## 2H-SiC [P6<sub>3</sub>mc]
PET-OMAD-S (machine-learned potential) results
energy difference ΔE with respect to the P3m1 phase: 3.59 meV atom⁻¹